DFT results

bare Pt(111) versus amorphous SiO2 with 4.1 OH per nm², initial uptake of MoCl5 with no inhibitor, precursor at 10 Pa
functional: transition-state theory on optB88-vdW//r2SCAN+rVV10 (no better than guessing on published processes)
remark: r2SCAN+rVV10 missed its lab check on sticking probabilities; first steps on ideal surfaces, not a film's selectivity; one patch of a glass that a learned potential made; the slab has a lower form; this approach missed its lab check on selectivity; uptake on Pt(111) may be too high; uptake on SiO2 may be too low
log10 of the ratio of the uptake rate on Pt(111) to that on SiO₂ at 250 °C: 0.0
log10 of the ratio of the uptake rate on Pt(111) to that on SiO₂ at 400 °C: 0.2